At the SCAN level, HfZrNi2Sn2 (space group R3m, rhombohedral) shows an average volume per atom of 19 Å3/atom. According to rev-vdW-DF2, Mo3VTe8 (space group P-6m2, hexagonal) (biaxial ε_∥ = -1.5%, (0001) plane) has an average volume per atom of 25 Å3/atom. At the PBEsol level, Hf2TiVN4 (space group Cmmm) shows an average volume per atom of 10 Å3/atom. According to SevenNet-l3i5 (machine-learned potential), Mn3Ge (space group Pm-3n, cubic) (uniaxial strain ∥ [001]: +1%) has an average volume per atom of 12 Å3/atom. At the PET-MAD-S 1.6 (machine-learned potential) level, Li2Ag2SeTe (space group P4mm, tetragonal) shows an average volume per atom of 21 Å3/atom. According to r2SCAN, YSc2AlN4 (space group Cm, monoclinic) (biaxial ε_∥ = -0.75%, (100) plane) has an average volume per atom of 11 Å3/atom. According to PET-MAD-S 1.6+D3(BJ) (machine-learned potential), K4Ag2AsBi (space group Amm2, orthorhombic) has an average volume per atom of 32 Å3/atom. According to MACE-MPA-0 (machine-learned potential), CdInGaSe4 (space group P222) has an average volume per atom of 29 Å3/atom. At the r2SCAN level, Sn2GeSi5 (space group Cmm2, orthorhombic) shows an average volume per atom of 24 Å3/atom. At the PBE+D3(BJ) level, Ga5Al3Se8 (space group P3m1, trigonal) shows an average volume per atom of 24 Å3/atom. According to PET-OMat-S (machine-learned potential), Zn6S3SeTe2 (space group P3m1, trigonal) has an average volume per atom of 24 Å3/atom. At the MACE-MPA-0 (machine-learned potential) level, Lu3La3Ga2O10 (space group Fmm2) shows an average volume per atom of 14 Å3/atom.